Computed values

Q: What does LAK give for Ag3Ta5 (space group C2/m, No. 12)?
A: The density of states N(E) averaged over approximately EF ± 0.2 eV is 0.794 states/eV per atom.

Task: estimate the LDA result for RhCdSi2 (space group P4/nmm, No. 129).
Answer: density of states N(E) averaged over approximately EF ± 0.2 eV 0.300 states/eV per atom